First-principles data

1. Al2CoTi (space group P4/mmm), neutral aluminum monovacancy, 32-atom cell, from the pure elements: MACE-MPA-0 (machine-learned potential) formation energy 2.93 eV
2. AgAl3Ca3Mg2Tl6 (space group F222): PBEsol computed band gap 0.00 eV
3. Ru5YZr4 (space group P4/mmm), (101) slab, 9.6 Å film: LDA (remark: doubtful: it includes the strain energy of another functional's geometry) surface energy 2.83 J/m²
4. ordered Cs2Rb0.5K0.5Sb (space group P-6m2), neutral antimony monovacancy (next to 8 Cs and 3 Rb), 32-atom cell, from the pure elements: MACE-MPA-0 (machine-learned potential) formation energy 2.03 eV
5. Pd4Ge4SeS3 (space group P1): PET-OMat-S (machine-learned potential) bulk modulus 104 GPa
6. Ge4NiPdPt6 (space group Pm): PBEsol (remark: doubtful: it relaxed to a cell whose proportions differ from the given one's by over 8%) density of states within about 0.4 eV of the Fermi level 0.335 states/eV per atom, shear modulus (Hill average) 40.07 GPa, Young's modulus (Hill average) 112.3 GPa, highest zone-centre vibration of the computed cell 277.9 cm⁻¹, energy of mixing from PdPt3Ge2 and NiPt3Ge2 in the Pmc21 structure 3.275 meV/atom, Poisson's ratio (Hill average) 0.401
7. AlCa2GaO5 (space group P1): N12 mean electron effective mass 0.41 electron masses
8. MoRu2Ti3 (space group P4/mmm), silver dopant on a ruthenium site, 1 in 8: HSE06 substitution energy 2.37 eV
9. vacancy-ordered double perovskite Cl6K2Ti (space group Fm-3m), (111) slab, 11.2 Å film: TM computed band gap 2.39 eV
10. As5GaIn5Sb (space group Cm), neutral arsenic interstitial, 36-atom cell, from the pure elements: PBEsol (remark: doubtful) formation energy 2.01 eV
11. ordered In0.25Al0.75As0.75Sb0.25 (space group P3m1), (11-20) slab, 6.2 Å film: PBEsol ionization potential 5.18 eV
12. AuLiP2 (space group C2/m), mercury dopant on a gold site, 1 in 12: MACE-MPA-0 (machine-learned potential) substitution energy 0.56 eV